{"compound": "In3Se2S", "space_group": "P3m1", "method": "r²SCAN+rVV10", "remark": "doubtful: it includes the strain energy of another functional's geometry", "formation energy from the elements [eV per atom]": -0.67}
{"compound": "Ga₃As₂Sb", "space_group": "P-3m1", "method": "HSE06 hybrid DFT", "remark": "doubtful: it includes the strain energy of another functional's geometry", "formation energy from the elements [eV per atom]": -0.03}